{"compound": "threefold-coordinated Ga with a dangling bond, bonded to two As and one O, near the interface of Al2O3 on the cation-terminated In0.5Ga0.5As(001) surface", "system": "0.5 Å into the In0.5Ga0.5As from interface 1, the upper cation-terminated (001) face of In0.5Ga0.5As against Al2O3, total charge +1, reaction: Ga-H + H in a bond of the channel → bare Ga + H2", "method": "DFT (r2SCAN)", "remark": "one path at one site in one model; the bonds that change differ from those named; the reactants have a lower arrangement; not checked against measurements", "initial-state energy relative to an isolated neutral dangling bond, gas-phase H2 and a hole at the valence-band maximum of In0.5Ga0.5As [eV]": -0.24}
{"compound": "reaction TiCpCl3(g) + 3/2 [AlI3]2(g) + 9/2 H2(g) → TiAl(s) + AlCp(g) + AlCl3(g) + 9 HI(g)", "method": "ωB97M(2) with measured sublimation enthalpies and rev-vdW-DF2's formation energy of the solid", "remark": "the same calculation in ωB97M-V missed its lab check", "ΔH(298 K) of reaction [eV]": 11.35}
{"compound": "single Mn atom on free-standing ML 1H-MoTe2 with one empty Te column", "method": "r2SCAN+rVV10", "remark": "not checked against measurements; a trap on the path costs more to leave; assumes that the spin changes freely; leaving the opening costs more", "ΔE‡ for passage through the sheet, relative to the landing site [eV]": 0.75}
{"compound": "tetragonal (P42/nmc) HfO2 with Nb on 3.12% of the cation sites and N on 1.56% of the anion sites", "system": "stress-free, one quasi-random Hf31NbO63N cell", "method": "r2SCAN+rVV10", "remark": "not checked against measurements", "isotropic aggregate bulk modulus, (KV + KR)/2 [GPa]": 202, "shear modulus (Voigt–Reuss–Hill average) [GPa]": 65}
{"compound": "a free-standing (-111) film of 5 cation layers cut from monoclinic (P21/c) HfO2", "system": "at -1.5% biaxial strain, bare", "method": "r2SCAN on r2SCAN+rVV10 geometries", "remark": "not checked against measurements", "γ_surf (mean of both faces, relative to the equally strained crystal) [J/m^2]": 1.2, "formation energy from unstrained monoclinic (P21/c) bulk [meV per cation]": 348.0, "E_rel of the parent bulk at equal strain (ref. unstrained bulk m-phase, P21/c) [meV per cation]": 30.8, "size of the vacuum-level shift from one face to the other [eV]": 0.00}
{"compound": "amorphous WO3 with 4.1 × 10¹⁴ OH/cm² (model of W native oxide)", "system": "tetrakis(tert-butoxo)hafnium adsorbed, 1.46 nm² cell", "method": "r2SCAN+rVV10", "remark": "not checked against measurements; one patch of a glass that a learned potential made", "molecular adsorption energy, E(surface + molecule) − E(surface) − E(molecule) [eV]": -1.46}
{"compound": "amorphous Si28B24N54C8H10 cell representing SiBCN with 8 at.% H", "system": "one Ne atom, at one cell's lowest site, centred 2.4 Å from the nearest atom of the undisturbed glass, closest contact Ne to H 2.42 Å, at rest", "method": "r2SCAN+rVV10", "remark": "the glass is a bond-switching model", "net charge on the Ne atom by Bader partitioning [e]": -0.02, "displacement of the most displaced atom of the amorphous host [Å]": 0.03, "host strain energy [eV]": 0.00}
{"compound": "amorphous mixed oxide of indium, gallium and zinc in the atomic proportions 2:1:1", "system": "O atom (bonded to 3 In and 1 Zn; 3.05 Å from the defect) at interstitial H (charge +1; as a hydroxyl; nearest metals Zn at 2.5 Å, In at 2.6 Å, In at 2.7 Å, In at 2.9 Å and In at 3.2 Å)", "method": "DFT (r2SCAN)", "remark": "not checked against measurements; a learned potential made the glass; without the cell's charged background, about 0.2 eV higher per unit of positive charge; with the core hole its sign may differ", "O 1s binding energy shift in the initial-state approximation, relative to the O mean in the pristine film [eV]": 0.52, "initial-state ΔBE(O 1s) vs. the same atom without the defect [eV]": 0.01}
{"compound": "amorphous InGaZnO4 of low density (5.24 g/cm³)", "system": "In atom (bonded to 5 O; to 6 O without the defect; 3.37 Å from the defect) at an O vacancy holding one H (charge -1; as H on metal; the missing O was bonded to 2 In and 1 Ga; nearest metals In at 1.6 Å, In at 2.0 Å, In at 2.9 Å, In at 3.5 Å and Ga at 3.5 Å)", "method": "LAK on r2SCAN geometries", "remark": "such values missed their lab check, which had only other elements; a learned potential made the glass; metals trap two of the electrons, and in HSE06 such forms are almost never as stable as charge +1", "¹¹⁵In NMR quadrupolar coupling parameter C_Q [MHz]": 278}
{"compound": "Ga(NEt2)3 adsorbed on α-cristobalite SiO2(101) with 4.9 single silanols per nm²", "system": "coverage 0.61 per nm², intact", "method": "r2SCAN+rVV10", "remark": "at best metastable, as a reacted form is lower in r2SCAN+rVV10", "total Bader charge summed over the adsorbate atoms, net of nuclear charge [e]": 0.18, "VL shift upon adsorption [eV]": -1.16}
{"compound": "the gas-phase dissociation IrOBr → IrBr + O", "method": "r2SCAN-D4//ωB97X-D3(BJ)", "remark": "not checked against measurements", "D_0 [eV]": 5.47}
{"compound": "the gas-phase ion-pair formation e⁻ + SiHBrI2 → SiHI2⁺ + Br⁻ + e⁻", "method": "ωB97M-V//ωB97X-D3(BJ)", "remark": "not checked against measurements", "thermochemical onset at 0 K [eV]": 7.84}
{"compound": "titanium", "space_group": "P6_3/mmc, No. 194", "system": "slip by 1/3[-12-10] on (10-10)", "method": "DFT (r2SCAN)", "magnitude of the slip vector [Å]": 2.936}
{"compound": "alpha-alumina", "system": "phosphorus atom occupying an aluminum lattice site, neutral, 1e20 defects/cm³, averaged over directions", "method": "r2SCAN + T-matrix and Boltzmann transport", "remark": "this method missed its lab check", "phonon thermal conductivity at 300 K with the defect's mass mismatch but unchanged force constants [W/(m K)]": 39.4, "phonon thermal conductivity at 300 K with defect-induced force-constant changes but no mass difference [W/(m K)]": 31.8}
{"compound": "polar orthorhombic (Pca21) HfO2 with Tb on 12.5% of the cation sites and compensating vacancies on 3.12% of the O sites", "system": "stress-free, one quasi-random Hf28Tb4O62 cell", "method": "DFT (LDA)", "average clamped static dielectric constant": 22.6, "long-axis (a) static dielectric constant, strain-clamped": 19.8, "b-axis static k value at fixed strain": 23.1, "low-frequency dielectric constant along [001], the polar axis, at constant strain": 25.0}
{"compound": "4H-SiC", "space_group": "P63mc", "system": "interstitial O next to interstitial O, 4H polytype, charge -1, spin 1/2, about C1 symmetry, nucleus: C with 4 Si at 1.87 to 1.92 Å, 4.56 Å from the atom with the most spin", "method": "hybrid DFT (HSE06)", "remark": "this charge is never the stable one", "¹³C Fermi contact term a [MHz]": 20.6, "axial component b of the carbon-13 hyperfine tensor (A∥ = a + 2b) [MHz]": 6.43, "Voronoi atomic spin population ρ [electrons]": 0.059, "s-orbital spin population in the atom's PAW sphere [electrons]": 0.004, "p-orbital spin population in the atom's PAW sphere [electrons]": 0.035}
{"compound": "the reaction CCCC* → CCC* + C* on Ir(111)", "method": "r2SCAN+rVV10//rev-vdW-DF2", "remark": "the same calculation in rev-vdW-DF2 missed its lab check", "transition-state energy relative to the adsorbed reactant [eV]": 1.05}
{"compound": "gaseous OsH3", "system": "name: osmium trihydride", "method": "CCSD(T)//ωB97X-D3(BJ)", "remark": "not checked against measurements; a ground state's spin is unsure", "EA (adiabatic) [eV]": 1.18, "vertical photodetachment energy of the anion [eV]": 2.01}
{"compound": "Re on Mo's site beside a vacancy of Te in free-standing monolayer 2H-MoTe2", "method": "hybrid DFT (HSE06)", "favored charge state with the Fermi energy at the gap centre [e]": 0.00, "highest stable charge state [e]": 1, "minimum stable charge state [e]": -1}
{"compound": "Ru(0001) slab with H adatoms in threefold fcc sites at full monolayer coverage", "system": "surface Ru atom (bonded to 2 H and 9 Ru, and to Hf of the adsorbate; level with the adsorbate-free surface's top heavy atom; one of 2 alike) beside intact adsorbed Hf(NMe2)4, coverage 0.99 per nm²", "method": "PBEsol ΔSCF on r2SCAN+rVV10 geometries", "remark": "its lab check passed, but had no case like this; partly dissociated, with a bond stretched by over 18%; a bond of the surface opens", "Ru 3d5/2 core-level binding energy relative to EF (calibrated against one experimental peak) [eV]": 279.69, "Ru 3d5/2 CLS relative to the substrate component [eV]": -0.31}
{"compound": "zinc-blende GaAs", "space_group": "F-43m", "system": "C on Ga's site, neutral, 1 unpaired electron", "method": "DFT (r2SCAN)", "C off-site displacement Δr [Å]": 0.01}
{"compound": "(0001) face of beta-Si3N4 bearing 6.0 NH2 and 6.0 NH species per square nanometre", "system": "Si atom (in Cl2Si; bonded to 2 Cl, and to 2 N of the surface) of the adsorbed product of the step N-H* + N-SiCl3* → (N)2SiCl2* + HCl (earlier: SiCl4 binds at N-H and loses Cl as HCl), coverage 0.67 per nm²", "method": "PBEsol ΔSCF on r2SCAN+rVV10 geometries", "remark": "not checked against measurements; the product may have lower forms", "Si 2p3/2 CLS relative to Si coordinated to 4 Cl in an isolated SiCl4 molecule [eV]": -3.76}
{"compound": "BH2I/Mo(321)", "method": "detailed balance with unit sticking on RPBE//rev-vdW-DF2", "remark": "the same calculation in rev-vdW-DF2 missed its lab check on binding energies", "common logarithm of the desorption rate coefficient k_des in s⁻¹ at 200 °C": -7.8, "common logarithm of the desorption rate coefficient k_des in s⁻¹ at 300 °C": -3.6, "common logarithm of the desorption rate coefficient k_des in s⁻¹ at 400 °C": -0.6}
{"compound": "gas-phase dissociation NiCpH⁺ (rearranged) → NiCp⁺ + H", "method": "ωB97M-V//ωB97X-D3(BJ)", "remark": "not checked against measurements", "reaction energy for dissociation at 0 K [eV]": 2.71}